When the gas-phase dissociative ionization e⁻ + V(O)Et3 → V(O)Et2 + C2H5⁺ + 2 e⁻ is calculated with PBE0-D3(BJ)//ωB97X-D3(BJ) (remark: not checked against measurements), the thermochemical threshold E_th(0 K) is 10.10 eV.

When the reaction Ti(CH3CH(CH3)O)4* → Ti(CH3CH(CH3)O)3* + CH3CH(CH3)O* on Si/Ti-terminated C54-TiSi2(131) (axes a < b < c) is calculated with rev-vdW-DF2 (remark: this method puts whole depositions too far uphill), the reaction energy E_rxn, non-interacting separate adsorbates is -1.42 eV.

When an In atom (bonded to 5 O and 1 H; to 6 O without the defect; 1.89 Å from the defect) at interstitial H (charge -1; as H on metal; nearest metals Zn at 1.7 Å, In at 1.9 Å, Zn at 2.5 Å, Ga at 2.9 Å and In at 3.2 Å) in amorphous oxide with a metal composition of In:Ga:Zn = 5:1:3 is calculated with r²SCAN (remark: not checked against measurements; a learned potential made the glass; usually not the lowest form at this charge; without the cell's charged background, about 0.2 eV higher per unit of positive charge; with the core hole its sign may differ), the initial-state indium 1s core-electron binding energy minus its mean value in the film without defects is 0.32 eV and the In 1s BE shift (initial state only, same atom, defective minus pristine) is -0.13 eV.

When antipolar orthorhombic (Pbca) HfO2 doped with 6.25 cat.% La, charge-compensated by oxygen vacancies on 1.56% of the O sites (Hf30La2O63 SQS supercell, one configuration, matched to the polar phase's (001) plane at -3% biaxial strain, own lowest-energy orientation) is calculated with LDA (remark: not checked against measurements), the relative energy (polar Pca2_1 film = 0) is -79.5 meV per formula unit.

We ran RPBE//r2SCAN+rVV10 on the reaction O-AlEt2* + H2O → O-AlEt(OH)* + C2H6 (co-reactant's ligand exchange; following O-H* + AlEt3 → O-AlEt2* + C2H6; the grafted Al is bonded to one O and one OH of the surface) on hydroxylated (0001) slab of hexagonal La2O3 bearing 10.0 OH per square nanometer of surface (surface supercell of 1.20 nm²) (remark: r2SCAN+rVV10 missed its lab check on barriers; a higher saddle may lie on the way; the barrier may be largely the molecule's release from another site; the saddle covers only a later part of the step; the saddle covers only part of the step) and found that its E_a,rev (from adsorbed products) is 2.40 eV.

When an Ni atom dissolved interstitially in amorphous La2Hf2O7 (Fermi level in the centre of the gap) is calculated with r2SCAN+rVV10 on r2SCAN geometries (remark: not checked against measurements; a learned potential made the glass), the most stable charge state is 1 e.

We ran DD-PBE0 on HSE06 geometries on a carbon–boron defect pair (CSi–BSi) in 3C-silicon carbide (3C polytype, charge 0, spin 1/2, about Cs symmetry, nucleus: C with 1 C at 1.57 Å and 2 Si at 1.91 Å, with the most spin) and found that its ¹³C Fermi contact term a is 89.0 MHz, its dipolar part of the ¹³C hyperfine interaction, (A∥ − A_iso)/2 is 59.3 MHz and its site spin magnetisation (Voronoi-cell integration) is 0.642 electrons.

We ran ωB97M-V/C-PCM//B3LYP-D4 on the Si–N bond-breaking step in the wet etching of SiCN (modeled by the Si(CH3)(NH2)2-NHSiH3 cluster) by aqueous HO2⁻ with retention of the etchant's O–O bond (3 extra explicit H2O, [etchant] = 1 M, associative pathway) (remark: this method missed its lab check; ωB97M-V's Si-N barriers are far below those from measured etch rates) and found that its Δ‡G at 25 °C (greatest increase from the reactants or any preceding local minimum) is 72.3 kJ mol⁻¹ and its log10 k (Eyring, per bond, k in s⁻¹, 25 °C, 1 M etchant) is 0.1.

We ran harmonic transition-state theory on RPBE//rev-vdW-DF2 on H2O2* dissociation to 2 OH* on Ir(111) pre-covered with 7.8 Cl atoms/nm² (A = 1.03 nm²) (remark: the saddle has no imaginary mode on a rigid slab; the layer rearranges into a higher form than its reference, and a lower one may exist; the search may have missed a lower arrangement of the layer; any barrier to entering the layer is left out; the saddle is mainly another motion than the bond's breaking) and found that its decadic logarithm of the reactive sticking coefficient at 300 °C in the absence of blocking by the layer is -9.1.

When NbN (Fm-3m) (under a constant hydrostatic pressure of 8 GPa, in tension along [111], other stresses relaxed, stress and strain counted from the hydrostatic state) is calculated with PBEsol (remark: in r2SCAN the structure is unstable, or nearly so, even before it's strained), the Cauchy stress at 27.5% tensile strain is 68.6 GPa, the Cauchy stress at 30% tensile strain is 75.9 GPa, the Cauchy stress at 32.5% tensile strain is 83.1 GPa, the Cauchy stress at 35% tensile strain is 89.9 GPa, the Cauchy stress at 37.5% tensile strain is 96.1 GPa and the Cauchy stress at 40% tensile strain is 101.3 GPa.

We ran ωB97M-V//ωB97X-D3(BJ) on the gas-phase dissociation Zr(NHtBu)(OMe)3 → Zr(OMe)3 + NHtBu (remark: not checked against measurements) and found that its bond dissociation energy D_0 is 4.01 eV.

When an individual Ag adatom at the Zn(0001) B-step with triangular microfacets is calculated with transition-state theory on RPBE with r2SCAN+rVV10's prefactor (remark: the same calculation in r2SCAN+rVV10 missed its lab check on barriers), the rate constant k(25 °C) per path for hops along the step's lower edge is 7.5e+07 s⁻¹, the rate constant k(100 °C) per path for hops along the step's lower edge is 5.7e+08 s⁻¹, the rate constant k(250 °C) per path for hops along the step's lower edge is 5.8e+09 s⁻¹ and the rate constant k(400 °C) per path for hops along the step's lower edge is 2.1e+10 s⁻¹.

When the band of the C-C stretch of CH2 bonded to two C (mixed with the bend of CH bonded to two C and Ir; the 4th highest in wavenumber of 4 such; one mode per cell) at the reacting site after the step O-H* + Ir(EtCp)(cod) → O-Ir(cod)* + EtCpH (cod = 1,5-cyclooctadiene) on α-cristobalite SiO2(101) surface with 4.9 single silanol groups per nm² (simulation cell of 1.6 nm²) is calculated with r2SCAN+rVV10 (remark: not checked against measurements; the product may have lower forms), the IR band intensity per simulation cell (electric field along the surface normal) is 1.3 km/mol.

When an O atom (bonded to 2 Ga and 1 Zn at 1.82 to 1.94 Å) (the higher in coupling of 2 such) in amorphous Ga-Zn oxide (Ga:Zn = 2:1) (defect-free, quenched sample 3) is calculated with r2SCAN with semicore states (remark: such values missed their lab check; a learned potential made the glass), the ¹⁷O quadrupole coupling constant (C_Q) is 5.81 MHz.

When layered hexagonal (held flat) Al0.75Sc0.25N with As on 2.08% of the anion sites (stress-free, one quasi-random Al36Sc12N47As cell) is calculated with HSE06 on r2SCAN+rVV10 geometries (remark: not checked against measurements), the energy relative to the wurtzite phase is 162.6 meV per formula unit.

When Fe on B's site in Al7BN8 (Cm) (an ordered alloy) is calculated with HSE06 (remark: less sure for a partly filled d or f shell; the host's gap may be too narrow; this method missed its lab check), the (0/+) charge transition level above the VBM is 0.15 eV, the donor ionization energy (0/+) is 4.90 eV, the acceptor ionization energy (−/0) is 2.79 eV and the (−/0) charge transition level below the CBM is 2.26 eV.

When the splitting of surface-bound WO2Cl2 into adsorbed WOCl2 and one oxygen adatom on the silicon-terminated (112) face of tetragonal WSi2 precovered with 18.5 tungsten atoms per square nanometer (A = 1.24 nm²) is calculated with RPBE//rev-vdW-DF2 (remark: the barrier may be too high, as the path starts above the reactants' lowest state; the surface itself rearranges; the layer is metastable; only an estimate, as no saddle converged; the clean surface's value is doubtful; further bonds break past the saddle), the transition-state energy relative to that on the clean surface, both referenced to the gas phase is -4.72 eV.

We ran HSE06 on a germanium–chlorine defect pair (GeZr–ClO) in monoclinic zirconia (P21/c) (charge 0, spin 1/2, on the O site with 3 Zr at a mean 2.09 Å, about C1 symmetry, nucleus: O with 3 Zr at 2.11 to 2.19 Å, 2.49 Å from the atom with the most spin) (remark: this charge is never the stable one) and found that its ¹⁷O isotropic hyperfine coupling constant is -32.2 MHz, its anisotropic ¹⁷O hyperfine coupling constant b (A∥ = a + 2b) is -5.88 MHz, its e²qQ/h for ¹⁷O is -0.35 MHz, its η_EFG is 0.65, its site spin magnetisation (Voronoi-cell integration) is 0.050 electrons and its integrated s spin density inside the atomic PAW sphere is 0.004 electrons.

We ran transition-state theory on r2SCAN+rVV10 on a single Sb adatom on Mo(211) (remark: this method missed its lab check on barriers; the slab's magnetism may be an artefact; the prefactor is assumed, and may be tenfold off) and found that its single-path rate of place exchange between adatom and surface atom at 25 °C is 1.1e-17 s⁻¹, its single-path rate of place exchange between adatom and surface atom at 100 °C is 8.1e-12 s⁻¹, its single-path rate of place exchange between adatom and surface atom at 250 °C is 4e-05 s⁻¹ and its single-path rate of place exchange between adatom and surface atom at 400 °C is 0.20 s⁻¹.

When Si substituting for Ti at the Σ5 (310)[001] symmetric tilt grain boundary in rock-salt TiN (one solute atom per 0.57 nm²) is calculated with RPBE (remark: not checked against measurements), the change in Griffith work of interfacial separation per solute atom (Rice-Wang, negative if embrittling), solute kept at the site where cleavage finds it is -0.06 eV.

We ran ωB97M-V//ωB97X-D3(BJ) on the gas-phase dissociation V(NtBu)H3⁺ (rearranged) → V(NtBu)H2 + H⁺ (remark: not checked against measurements; unsure, as CCSD(T) disagrees; spin-contaminated; lacks the spin-orbit correction) and found that its energy of dissociation at 0 K is 9.49 eV.

When K adatom on free-standing 1H-MoSe2 monolayer with a MoSe_3 vacancy cut from the upper face, one Mo removed with three of its Se neighbours (adsorbed from above, 77-atom sheet supercell) is calculated with r2SCAN+rVV10, the highest occupied level relative to vacuum on the atom side is -4.55 eV and the lowest unoccupied level relative to vacuum on the atom side is -4.03 eV.

When a Ga atom (bonded to 4 O and 1 H; to 5 O without the defect; 1.75 Å from the defect) at an O vacancy holding one H (charge -1; as H on metal; the missing O was bonded to 1 In and 3 Ga; nearest metals Ga at 1.7 Å, Ga at 1.9 Å, Ga at 2.2 Å, In at 2.5 Å and Ga at 3.4 Å) in amorphous oxide of In and Ga in the atomic ratio 1:2 is calculated with HSE06 on r2SCAN geometries (remark: such values missed their lab check; a learned potential made the glass; it may ionize in a larger cell; metals trap two of the electrons, and in HSE06 such forms are almost never as stable as charge +1), the ⁷¹Ga quadrupole coupling constant (C_Q) is -8.6 MHz.

We ran binary-encounter-Bethe (BEB) theory on Hartree-Fock orbitals with an ωB97M-V threshold on gaseous FeCp(SiH3)(CO) (name: carbonyl(cyclopentadienyl)(silyl)iron) (remark: not checked against measurements) and found that its Maxwellian EII rate coefficient at kT_e = 2 eV is 7e-16 m³/s and its Maxwellian EII rate coefficient at kT_e = 3 eV is 4.7e-15 m³/s.